Simulation summary

We ran LC-ωPBE-D3(BJ)/SMD//B3LYP-D4 on In–O bond cleavage in the In silicate cluster model [In(OH)3-OSi(OH)3]⁻ by OH⁻ in aqueous solution (3 further explicit waters, etchant at 1 mol/L, hydrolysis) (remark: this method missed its lab check; continuum solvation is poor at so high a charge; includes the metal's uptake of water; the metal may hold too few waters; forms with a further bridge, which can be much lower, were left out) and found that its reactant-complex free energy at 25 °C, referenced to the free reactants is -2.6 kJ mol⁻¹, its Gibbs free energy of activation for In–O bond cleavage at 25 °C relative to the separated reactants is 30.7 kJ mol⁻¹ and its ΔGPC relative to isolated reactants (T = 25 °C) is 18.1 kJ mol⁻¹.
We ran r²SCAN-D4/SMD//B3LYP-D4 on aqueous Si-N bond rupture in the Si(OSiH3)3-NHSiH3 cluster model of Si oxynitride with H3PO4 as the etching species (3 further explicit waters, etchant at 1 mol/L, associative path) (remark: this method missed its lab check) and found that its reactant-complex free energy at 25 °C, referenced to the free reactants is 24.3 kJ mol⁻¹, its G(TS1) − G(separated reactants) for Si–O formation at 25 °C is 57.1 kJ mol⁻¹, its Gibbs free energy of the intermediate (adduct) relative to the separated reactants at 25 °C is 15.9 kJ mol⁻¹, its G_rel(TS2) at 25 °C (Si–N bond rupture, isolated reactants = 0) is 20.8 kJ mol⁻¹ and its ΔGPC relative to isolated reactants (T = 25 °C) is -21.4 kJ mol⁻¹.